Simulation summary

r2SCAN+rVV10 run on rock salt-type GaN:Mg,W (12.5% Mg, 4.17% W, relative to all cations), zero stress, one Ga40Mg6W2N48 special quasirandom structure (SQS) finished: mean atomic charge of Ga from Bader analysis = 1.75 e, mean atomic charge of Mg from Bader analysis = 1.72 e, mean atomic charge of W from Bader analysis = 2.62 e, mean atomic charge of N from Bader analysis = -1.78 e